| compound | symmetry | case | method | remark | result | observed |
|---|---|---|---|---|---|---|
| Hf2ZrNbN4 | No. 123 | Nb_Zr× center, supercell size: 32 atoms, reference: pure elements | r²SCAN | - | formation enthalpy 1.42 eV | - |
| (001) PtNi3Si4 surface | No. 11 | film thickness 11.3 Å | LDA | doubtful: it includes the strain energy of another functional's geometry | E_surf 2.18 J/m2 | - |
| As2SSe2 | No. 166 | 2D slab, layer count 1 | PBEsol+D3(BJ) | - | calculated band-gap energy 0.85 eV | bulk As2SSe2 (amorphous): optical gap = 1.94 eV |
| Sc6BSe5 | No. 12 | V_Se× center (site 3 of 3), supercell size: 36 atoms, reference: pure elements | r²SCAN | - | formation enthalpy 4.42 eV | - |